PBEsol ΔSCF on r2SCAN+rVV10 geometries run on bare Rh(111) slab, Br atom (bonded to Si) of intact adsorbed SiBr4, coverage = 1.01/nm2 (remark: not checked against measurements; at best metastable, as a reacted form is lower; a charge-transfer final state, so the main line may lie higher) finished: ΔBE(Br 3d5/2) vs. Br bonded to Si in SiBr4(g) (adsorbate-free surface work function Φ added) = -1.11 eV
r2SCAN ΔSCF on r2SCAN+rVV10 geometries run on a-HfO2 (6.7 F/nm²), Br atom (bonded to H, and to Hf of the surface; donating an H bond to F) of intact adsorbed HBr, coverage = 0.84/nm2 (remark: not checked against measurements; one small patch, and a learned potential made the glass; the surface is metastable, as it has a lower form; at best metastable, as a reacted form is lower; a bond of the surface opens) finished: EB(Br 3d5/2) − EB(Br 3d5/2, Br bonded to H in HBr gas) = -1.60 eV, ΔBE_initial(Br 3d5/2) vs. Br bonded to H in HBr(g) = 0.22 eV, core-hole screening part of the Br 3d5/2 CLS relative to Br bonded to H in an isolated HBr molecule = -1.82 eV
r2SCAN ΔSCF on r2SCAN+rVV10 geometries run on CoSi2(111) without adsorbates, its outer trilayer consisting of one Co plane between two Si planes, Br atom (bonded to Ti; one of 2 alike) of intact adsorbed TiBr4, coverage = 0.91/nm2 (remark: not checked against measurements; partly dissociated, with a bond stretched by over 18%; at best metastable, as a reacted form is lower) finished: ΔBE(Br 3d5/2) vs. Br bonded to Ti in TiBr4(g) (adsorbate-free surface work function Φ added) = -2.20 eV, Br 3d5/2 BE shift, initial-state part (adsorbate-free surface WF added, reference: Br bonded to Ti in gas-phase TiBr4) = -0.15 eV, Br 3d5/2 BE shift due to final-state effects, referenced to Br bound to Ti in TiBr4 vapor (WF of the adsorbate-free surface added to the BE) = -2.05 eV
RPBE ΔSCF on r2SCAN+rVV10 geometries run on bare Co(0001) slab, Br atom (bonded to Hf, and to 3 Co of the surface; one of 2 alike) of intact adsorbed HfBr4, coverage = 1.19/nm2 (remark: not checked against measurements) finished: ΔBE(Br 3d5/2) vs. Br bonded to Hf in HfBr4(g) (adsorbate-free surface work function Φ added) = -1.85 eV
PBEsol ΔSCF on r2SCAN+rVV10 geometries run on p(2×2) asymmetric-dimer reconstruction of clean Ge(100), Br atom (bonded to Ge of the surface; one of 2 alike) of reacted Br2 (split into 2 × Br (on Ge)), coverage = 0.78/nm2 (remark: not checked against measurements; other products may be lower) finished: ΔBE(Br 3d5/2) vs. Br bonded to Br in Br2(g) = -4.10 eV
r2SCAN ΔSCF on r2SCAN+rVV10 geometries run on bare W(110), Br atom (bonded to 3 W of the surface; one of 2 alike) of reacted Br2 (split into 2 × Br (on W)), coverage 0.88 per nm² (remark: not checked against measurements; other products may be lower) finished: Br 3d5/2 XPS BE shift (ref. Br bonded to Br in Br2 gas, adsorbate-free surface WF added) = -2.73 eV, initial-state component of the Br 3d5/2 binding-energy shift with respect to Br bonded to one other Br in the free Br2 molecule (vacuum-referenced by adding the adsorbate-free surface's work function) = 0.56 eV, final-state part of ΔBE(Br 3d5/2) vs. Br bonded to Br in Br2(g) (work function Φ of the adsorbate-free surface added) = -3.29 eV
r2SCAN ΔSCF on r2SCAN+rVV10 geometries run on hydroxylated α-Al2O3(0001), with 15.3 bridging OH per nm², Br atom (bonded to Ga; accepting 2 H bonds from O; one of 3 alike) of intact adsorbed GaBr3, coverage 0.73 per nm² (remark: not checked against measurements) finished: EB(Br 3d5/2) − EB(Br 3d5/2, Br bonded to Ga in GaBr3 gas) = -2.43 eV, ΔBE_initial(Br 3d5/2) vs. Br bonded to Ga in GaBr3(g) = -1.56 eV, core-hole screening part of the Br 3d5/2 CLS relative to Br bonded to Ga in an isolated GaBr3 molecule = -0.87 eV